DFT results

A Ga atom (bonded to 4 O at 1.83 to 1.89 Å) in a-InGaZnO4 (cooling rate 3 K/ps) (defect-free, quenched sample 2) was studied in LAK on r²SCAN geometries (remark: such values missed their lab check; a learned potential made the glass), where its ⁷¹Ga NMR quadrupolar coupling parameter C_Q equals -6.1 MHz.